First-principles data

With BEEF-vdW, we obtain for L12 TiRh3 (+3% [111] uniaxial strain) a wavenumber of the lowest-lying optical phonon at the Brillouin zone centre (negative if imaginary) of 137.3 cm-1. Calculations on K6O2S (P-31m) (at 6 gigapascals) with PBEsol yield a wavenumber of the lowest-lying optical phonon at the Brillouin zone centre (negative if imaginary) of -114.6 cm-1. Calculations on HfGeS4 (I41/a) with r²SCAN yield a wavenumber of the lowest-lying optical phonon at the Brillouin zone centre (negative if imaginary) of 85.31 cm-1. With PBEsol, we obtain for CsRbAuF6 (Cm) (under biaxial strain of +1% in the (010) plane) a wavenumber of the lowest-lying optical phonon at the Brillouin zone centre (negative if imaginary) of 50.76 cm-1. With r²SCAN, we obtain for Y2Ir2In (Immm) (under biaxial strain of -1.5% in the (100) plane) a wavenumber of the lowest-lying optical phonon at the Brillouin zone centre (negative if imaginary) of 76.50 cm-1. Calculations on TiGeO4 (P-421m) with PBEsol yield a wavenumber of the lowest-lying optical phonon at the Brillouin zone centre (negative if imaginary) of 49.59 cm-1, a lattice thermal conductivity at 300 K, averaged over x, y and z of 6.356 W/m·K, a 300 K lattice thermal conductivity (LTC) transverse to the c axis of 6.941 W/m·K, a lattice thermal conductivity parallel to c (300 K) of 5.184 W/m·K and an isotopically pure lattice thermal conductivity κ_pure at 300 K, averaged over x, y and z of 6.389 W/m·K. With SevenNet-l3i5+D3(BJ) (machine-learned potential), we obtain for 2H-WSe2 (P63/mmc) (+2.25% shear strain between [1-100] and [11-20]) a wavenumber of the lowest-lying optical phonon at the Brillouin zone centre (negative if imaginary) of 16.13 cm-1. With r²SCAN, we obtain for LaAg2Al2 (I4/mmm) (under biaxial strain of +1.5% in the (110) plane) a wavenumber of the lowest-lying optical phonon at the Brillouin zone centre (negative if imaginary) of 60.28 cm-1. Calculations on Au3AgCu2 (P4/mmm) with HSE06 yield a wavenumber of the lowest-lying optical phonon at the Brillouin zone centre (negative if imaginary) of 53.23 cm-1. Calculations on ordered Hf0.5Zr0.5Mo (Fm-3m) with SevenNet-0 (machine-learned potential) yield a wavenumber of the lowest-lying optical phonon at the Brillouin zone centre (negative if imaginary) of 45.91 cm-1. Calculations on NbRh (P2/m) with PBEsol yield a wavenumber of the lowest-lying optical phonon at the Brillouin zone centre (negative if imaginary) of 82.88 cm-1. With r²SCAN, we obtain for Ga2AlNP2 (I-4m2) a wavenumber of the lowest-lying optical phonon at the Brillouin zone centre (negative if imaginary) of 112.2 cm-1, a lattice thermal conductivity at 300 K, averaged over x, y and z of 27.51 W/m·K, a 300 K lattice thermal conductivity (LTC) transverse to the c axis of 30.31 W/m·K and an isotopically pure lattice thermal conductivity κ_pure at 300 K, averaged over x, y and z of 28.21 W/m·K.